Computed values

formula	case	theory	remark	result
the reaction Ir(EtCp)(cod)* → Ir(cyclo[C(CHCH3)CHCHCHCH])(cod)* + H* on Ir(211) precovered with 5.5 H per nm²	1.82 nm² cell, cod: 1,5-cyclooctadiene	harmonic transition-state theory on rev-vdW-DF2	this method missed its lab check on clean surfaces' barriers; any barrier to entering the layer is left out; may be too fast, as any rise to the separated fragments isn't counted	base-10 logarithm of the reaction probability per incident gas molecule at 300 °C, if not blocked by the layer 0.0
RuF5* → RuF4* + F* on Ru(0001) with 11.8 × 10¹⁴ F atoms/cm² present beforehand	slab area 1.02 × 10⁻¹⁴ cm² per cell	harmonic transition-state theory on RPBE//rev-vdW-DF2	the barrier may be too high, as the path starts above the reactants' lowest state; may be too fast, as any rise to the separated fragments isn't counted	base-10 logarithm of the reaction probability per incident gas molecule at 300 °C, if not blocked by the layer -31.6
elementary step MoO2F2* → MoO2F* + F* on Si-covered Mo(110) with 10.7 preadsorbed Si atoms per nm²	slab area 1.12 × 10⁻¹⁴ cm² per cell	harmonic transition-state theory on RPBE//rev-vdW-DF2	no saddle, as the path falls straight to the products; may be too fast, as any rise to the separated fragments isn't counted	log10 of the reactive sticking coefficient at 300 °C 0.0